First-principles data

| crystal | symmetry | case | functional | calculated minimum direct band gap [eV] |
|---|---|---|---|---|
| MgSr5O6 | No. 12 | - | RS-DDH | 6.007 |
| Br2ICl | C2/m | -3% biaxial strain in the (001) plane | TPSSh | 2.075 |
| BiSb3STe5 | No. 6 | - | HSE06+D3(BJ) | 0.220 |
| GaCsS2-mC16 | No. 15 | - | HSE | 4.344 |